crystal & space group & functional & mean distance from Ga to its 5 nearest neighbours [Å] \\
\hline
monoclinic WGaSe$_4$ & C2/m & r2SCAN meta-GGA & 2.513 \\